Computed values

orthorhombic Fe-Co-Ni compound FeCo3Ni2 (space group Cmmm) was studied in r2SCAN meta-GGA, where its shear modulus equals 86 GPa and its Young's modulus equals 226 GPa.